First-principles data

Task: estimate the rVV10 result for Hf2TaS5Te [P3m1] (+1.6% biaxial strain in the (0001) plane, other dimensions held) (remark: doubtful).
Answer: energy relative to the unstrained structure 5.727 meV per atom

Task: estimate the Buckingham (force field) result for titanium(IV) oxide(B) (+6.75% [001]/[010] shear strain).
Answer: energy relative to the unstrained structure 6.216 meV per atom and shear stress component 2.557 GPa

Task: estimate the PET-OMat-S (machine-learned potential) result for L12 NbRu3 [Pm-3m] (under uniaxial strain of +2.4% in the [110] direction, other dimensions fixed).
Answer: energy relative to the unstrained structure 10.61 meV per atom and stress along the uniaxial loading direction (positive for tension) 9.293 GPa

Q: What does DFT-r2SCAN give for tetragonal In7P5As2 [I-4m2] ((100) biaxial strain, ε = +4.5%)?
A: The energy relative to the unstrained structure is 41.03 meV per atom and the average in-plane normal stress (+ tensile, − compressive) is 5.252 GPa.

Q: What does PET-OMat-S (machine-learned potential) give for trigonal Ta2VWN4 [P3m1] ((0001) biaxial strain, ε = -3.6%)?
A: The energy relative to the unstrained structure is 65.48 meV per atom and the average in-plane normal stress (+ tensile, − compressive) is -30.44 GPa.

Q: What does DFT-r2SCAN give for tetragonal CdHgOTe [P-4] ((001) biaxial strain, ε = -1.5%)?
A: The energy relative to the unstrained structure is 1.249 meV per atom and the average in-plane normal stress (+ tensile, − compressive) is -0.530 GPa.

Q: What does DFT-r2SCAN give for tetragonal Pt6AgAu [P4/mmm] ((001) biaxial strain, ε = -3%) (remark: doubtful)?
A: The energy relative to the unstrained structure is 21.61 meV per atom.

Task: estimate the PBEsol+U result for CdZn3O4 [R-3m] (+2% biaxial strain in the (0001) plane).
Answer: energy relative to the unstrained structure 5.919 meV per atom and average in-plane normal stress (+ tensile, − compressive) 5.336 GPa

Q: What does PET-MAD-S 1.6 (machine-learned potential) give for SrPd2In [Pmma] (+2% biaxial strain in the (001) plane)?
A: The energy relative to the unstrained structure is 5.950 meV per atom and the average in-plane normal stress (+ tensile, − compressive) is 1.953 GPa.

Q: What does PET-OMAD-S (machine-learned potential) give for cubic Ba2PbTiO6 [Fm-3m] (biaxially strained by +3% in the (001) plane, cell otherwise fixed)?
A: The energy relative to the unstrained structure is 23.37 meV per atom and the average in-plane normal stress (+ tensile, − compressive) is 8.225 GPa.

Task: estimate the PET-OMat-S (machine-learned potential) result for hexagonal Hf3IrPdIn3 [P-6] ((11-20) biaxial strain, ε = +2%).
Answer: energy relative to the unstrained structure 8.045 meV per atom and average in-plane normal stress (+ tensile, − compressive) 3.044 GPa

Q: What does PET-MAD-S 1.6 (machine-learned potential) give for AuCd-type MoPt ((001) biaxial strain, ε = +3%)?
A: The energy relative to the unstrained structure is 43.95 meV per atom and the average in-plane normal stress (+ tensile, − compressive) is 14.72 GPa.